Sb<sub>3</sub>Te<sub>3</sub>O (#176)
functional: MACE-MPA-0 (machine-learned potential)
Hill shear modulus: 10.80 GPa
Young's modulus (Voigt–Reuss–Hill average): 29.47 GPa
elastic stiffness c11: 52.65 GPa
elastic stiffness c12: 25.76 GPa
elastic stiffness c13: 20.08 GPa
elastic stiffness c33: 95.15 GPa

Cd5BeSe4Te2 (P3m1)
functional: SOGGA
Hill shear modulus: 11.87 GPa
Young's modulus (Voigt–Reuss–Hill average): 33.01 GPa
elastic stiffness c11: 60.25 GPa
elastic stiffness c12: 43.18 GPa
elastic stiffness c13: 38.86 GPa
elastic stiffness c33: 94.44 GPa

ZnCu<sub>2</sub>SiTe<sub>3</sub>S (#7)
functional: MACE-MPA-0 (machine-learned potential)
Hill shear modulus: 20.82 GPa
Young's modulus (Voigt–Reuss–Hill average): 55.06 GPa
Poisson's ratio from the Hill-averaged bulk and shear moduli: 0.322
longitudinal wave velocity of the polycrystalline aggregate: 3.894 km s⁻¹
transverse sound velocity v<sub>t</sub> of the polycrystalline aggregate: 1.995 km s⁻¹
Debye temperature (elastic): 226.9 K

Ca-Zn-Sn compound Ca<sub>2</sub>ZnSn (#225)
functional: PET-OMat-S (machine-learned potential)
Hill shear modulus: 24.42 GPa
Young's modulus (Voigt–Reuss–Hill average): 59.14 GPa
elastic stiffness c11: 57.68 GPa
elastic stiffness c12: 22.26 GPa
elastic stiffness c44: 30.29 GPa
Poisson's ratio from the Hill-averaged bulk and shear moduli: 0.211

Cu<sub>2</sub>CdSnS<sub>2</sub>Se<sub>2</sub> (#38)
functional: PET-MAD-S 1.6 (machine-learned potential)
Hill shear modulus: 22.16 GPa
Young's modulus (Voigt–Reuss–Hill average): 59.46 GPa
highest zone-center phonon frequency of the computed cell: 313.8 cm-1
E − E(Fmm2 ordering): -1.227 meV atom⁻¹
Poisson's ratio from the Hill-averaged bulk and shear moduli: 0.342
longitudinal wave velocity of the polycrystalline aggregate: 4.180 km s⁻¹

MgHfBi (P4/nmm)
functional: PET-OMat-S (machine-learned potential)
Hill shear modulus: 22.90 GPa
Young's modulus (Voigt–Reuss–Hill average): 60.99 GPa
elastic stiffness c11: 94.45 GPa
elastic stiffness c12: 66.88 GPa
elastic stiffness c13: 25.53 GPa
elastic stiffness c33: 119.6 GPa

Mn-Rh compound MnRh<sub>5</sub> (#65)
functional: MACE-MPA-0 (machine-learned potential)
Hill shear modulus: 125.6 GPa
Young's modulus (Voigt–Reuss–Hill average): 319.9 GPa
Poisson's ratio from the Hill-averaged bulk and shear moduli: 0.274
longitudinal wave velocity of the polycrystalline aggregate: 5.996 km s⁻¹
transverse sound velocity v<sub>t</sub> of the polycrystalline aggregate: 3.347 km s⁻¹
Debye temperature (elastic): 459.7 K

Cs<sub>4</sub>Cu<sub>4</sub>Tl<sub>4</sub>BiSb<sub>3</sub> (#160)
functional: PET-OMat-S (machine-learned potential)
Hill shear modulus: 11.29 GPa
Young's modulus (Voigt–Reuss–Hill average): 28.80 GPa
elastic stiffness c11: 44.93 GPa
elastic stiffness c12: 19.77 GPa
elastic stiffness c13: 11.72 GPa
elastic stiffness c33: 26.37 GPa

SrNiSeO6 (P312)
functional: MACE-MPA-0+D3(BJ) (machine-learned potential)
Hill shear modulus: 47.48 GPa
Young's modulus (Voigt–Reuss–Hill average): 124.7 GPa
elastic stiffness c11: 227.3 GPa
elastic stiffness c12: 100.1 GPa
elastic stiffness c13: 60.44 GPa
elastic stiffness c33: 145.8 GPa

CuAlSeS (#81)
functional: PET-MAD-S 1.6 (machine-learned potential)
Hill shear modulus: 31.25 GPa
Young's modulus (Voigt–Reuss–Hill average): 82.17 GPa
elastic stiffness c11: 98.43 GPa
elastic stiffness c12: 60.60 GPa
elastic stiffness c13: 61.73 GPa
elastic stiffness c33: 100.3 GPa

YAlCO (#166)
functional: r²SCAN
Hill shear modulus: 113.8 GPa
Young's modulus (Voigt–Reuss–Hill average): 277.3 GPa
elastic stiffness c11: 315.2 GPa
elastic stiffness c12: 75.76 GPa
elastic stiffness c13: 101.4 GPa

Si3Ge7 (I-4m2)
functional: PET-OMat-S (machine-learned potential)
Hill shear modulus: 47.50 GPa
Young's modulus (Voigt–Reuss–Hill average): 114.6 GPa
elastic stiffness c11: 136.6 GPa
elastic stiffness c12: 18.25 GPa
elastic stiffness c13: 41.43 GPa
elastic stiffness c33: 109.3 GPa

TiMnFe<sub>2</sub>Ir<sub>2</sub>Al<sub>2</sub> (#82)
functional: PET-OMat-S (machine-learned potential)
Hill shear modulus: 99.12 GPa
Young's modulus (Voigt–Reuss–Hill average): 250.9 GPa
highest zone-center phonon frequency of the computed cell: 374.8 cm-1
total energy with respect to the P-4m2 configuration with 100% unlike-atom pairs: 47.86 meV atom⁻¹
Poisson's ratio from the Hill-averaged bulk and shear moduli: 0.266
longitudinal wave velocity of the polycrystalline aggregate: 5.466 km s⁻¹

Mn-W compound Mn<sub>2</sub>W<sub>7</sub> (#164)
functional: PET-OMat-S (machine-learned potential)
Hill shear modulus: 111.0 GPa
Young's modulus (Voigt–Reuss–Hill average): 290.5 GPa
elastic stiffness c11: 405.6 GPa
elastic stiffness c12: 178.7 GPa
elastic stiffness c13: 172.7 GPa
elastic stiffness c33: 423.2 GPa

Mg-Pd-Au compound MgPdAu<sub>6</sub> (#139)
functional: EAM (force field)
Hill shear modulus: 28.13 GPa
Young's modulus (Voigt–Reuss–Hill average): 79.29 GPa
elastic stiffness c11: 162.8 GPa
elastic stiffness c12: 135.9 GPa
elastic stiffness c13: 136.4 GPa
elastic stiffness c33: 166.8 GPa

niobium phosphide Nb<sub>4</sub>P<sub>5</sub> (#87)
functional: MACE-MPA-0 (machine-learned potential)
Hill shear modulus: 70.90 GPa
Young's modulus (Voigt–Reuss–Hill average): 176.7 GPa
elastic stiffness c11: 238.2 GPa
elastic stiffness c12: 50.99 GPa
elastic stiffness c13: 35.37 GPa
elastic stiffness c33: 331.0 GPa

yttrium manganese cobalt germanide Y<sub>2</sub>Mn<sub>3</sub>CoGe<sub>4</sub> (#115)
functional: PET-OMat-S (machine-learned potential)
Hill shear modulus: 54.91 GPa
Young's modulus (Voigt–Reuss–Hill average): 140.2 GPa
elastic stiffness c11: 159.1 GPa
elastic stiffness c12: 79.11 GPa
elastic stiffness c13: 76.12 GPa
elastic stiffness c33: 162.6 GPa

barium lead tin oxide Ba<sub>3</sub>PbSn<sub>2</sub>O<sub>9</sub> (#164)
functional: MACE-MPA-0 (machine-learned potential)
Hill shear modulus: 72.36 GPa
Young's modulus (Voigt–Reuss–Hill average): 181.8 GPa
elastic stiffness c11: 218.9 GPa
elastic stiffness c12: 75.22 GPa
elastic stiffness c13: 78.77 GPa
elastic stiffness c33: 214.1 GPa

AlSBr (#11), in the unit cell of AlSCl
functional: rev-vdW-DF2
Hill shear modulus: 13.50 GPa
Young's modulus (Voigt–Reuss–Hill average): 34.89 GPa
Poisson's ratio from the Hill-averaged bulk and shear moduli: 0.292

chalcopyrite LiInS<sub>2</sub>
functional: PET-OMat-S (machine-learned potential)
Hill shear modulus: 17.40 GPa
Young's modulus (Voigt–Reuss–Hill average): 45.11 GPa
elastic stiffness c11: 49.45 GPa
elastic stiffness c12: 27.36 GPa
elastic stiffness c13: 31.42 GPa
elastic stiffness c33: 54.18 GPa

Ga<sub>7</sub>As<sub>5</sub>Sb<sub>2</sub> (#160)
functional: PET-OMAD-S+D3(BJ) (machine-learned potential)
Hill shear modulus: 33.94 GPa
Young's modulus (Voigt–Reuss–Hill average): 86.46 GPa
elastic stiffness c11: 114.2 GPa
elastic stiffness c12: 40.12 GPa
elastic stiffness c13: 34.04 GPa
elastic stiffness c33: 128.4 GPa

YTaNi2Sn2 (R3m)
functional: MACE-MPA-0 (machine-learned potential)
Hill shear modulus: 54.44 GPa
Young's modulus (Voigt–Reuss–Hill average): 141.0 GPa
elastic stiffness c11: 192.0 GPa
elastic stiffness c12: 81.30 GPa
elastic stiffness c13: 78.75 GPa
elastic stiffness c33: 170.2 GPa

Ti-Ni-Ga compound Ti<sub>4</sub>Ni<sub>5</sub>Ga (#123)
functional: PET-OMat-S (machine-learned potential)
Hill shear modulus: 33.53 GPa
Young's modulus (Voigt–Reuss–Hill average): 93.74 GPa
elastic stiffness c11: 173.7 GPa
elastic stiffness c12: 147.0 GPa
elastic stiffness c13: 138.3 GPa
elastic stiffness c33: 182.4 GPa

Mn-Au compound MnAu<sub>2</sub> (#139)
functional: PET-OMat-S (machine-learned potential)
Hill shear modulus: 25.62 GPa
Young's modulus (Voigt–Reuss–Hill average): 71.75 GPa
elastic stiffness c11: 123.8 GPa
elastic stiffness c12: 120.7 GPa
elastic stiffness c13: 107.2 GPa
elastic stiffness c33: 169.7 GPa